Computed values

## W(110) surface reaction C6H6* + O* → c-CCHCHCHCHCH* + OH*
r2SCAN+rVV10//rev-vdW-DF2 results
remark: the same calculation in rev-vdW-DF2 missed its lab check
ΔE‡ from the separately adsorbed reactants: 1.59 eV

## 2H-WSe2 (P63/mmc), interstitial Mn, in the growth that favours it most, with chemical potentials relative to the elements of -1.07 eV for Mn
r2SCAN+rVV10 with HSE06 band edges results
remark: a lower state may be missing; the defect may not keep this charge in a larger cell; not checked against measurements
defect formation energy of the -2 charge state for EF at the valence band edge: 6.84 eV

## orthorhombic Pd2B (palladium boride) (Pnnm)
RPBE results
remark: not checked against measurements
aa component of the squared intraband plasma frequency, (ħω_p,aa)²: 32.5 eV²
b-axis Drude plasma energy squared: 45.7 eV²
cc component of the squared intraband plasma frequency, (ħω_p,cc)²: 15.7 eV²

## gas-phase reaction e + MoF3Cl3 → MoF2Cl3 + F⁺ + 2e
PBE0-D3(BJ)//ωB97X-D3(BJ) results
remark: not checked against measurements
minimum energy thermochemically required for the reaction at 0 K: 20.34 eV